Computed values

According to rev-vdW-DF2, Pb3ZnSn2Te6 [Amm2] has a mean atomic volume of 33.9 Å³/atom. According to rMS-RPBEl, γ-germanium nitride (under uniaxial strain of -2% in the [001] direction) has an elastic strain energy of 2.410 meV per atom and a longitudinal stress in uniaxial tension (+) or compression (−) of -5.271 GPa. At the PBEsol level, SrPtO3 [Cmcm] shows a G_VRH of 73.06 GPa, an aggregate Young's modulus Y (VRH) of 190.3 GPa, an isotropic Poisson ratio (VRH) of 0.302, a longitudinal wave speed cL in a polycrystal of 5.366 km s⁻¹ and a polycrystalline transverse sound velocity of 2.857 km s⁻¹. At the TPSSh level, KCdAs [P4/nmm] shows a calculated min. direct gap of 0.910 eV. At the PBEsol level, half-Heusler HfIrSb [#216] shows a mean atomic volume of 20.5 Å³/atom. According to CAM-B3LYP, Cu2CdGeS2Se2 [#42] (-2.4% (001) biaxial strain) has a calculated min. direct gap of 3.937 eV, an elastic strain energy of 7.288 meV per atom and a mean biaxial stress (tension positive) of -2.254 GPa. According to MS-PBEl, GaGeP [#156] has a calculated min. direct gap of 1.025 eV. At the PET-OMat-S (machine-learned potential) level, Cu8Al [#139] shows a ΔHf of -0.08 eV atom⁻¹. According to PBEsol, IrCoSi2 [#31] has a min. optical phonon freq. at Γ (imag. as negative) of 96.11 cm-1. At the HISS level, V3C2N [Immm] shows a min. optical phonon freq. at Γ (imag. as negative) of -184.4 cm-1. At the HSE06 level, CsMgBeI5 [#1] shows a calculated min. direct gap of 4.803 eV. At the rVV10 level, iodine trifluoride (IF3) [#36] (remark: doubtful: the cell's symmetry or starting geometry may have kept it from a lower structure) shows a min. optical phonon freq. at Γ (imag. as negative) of 23.92 cm-1.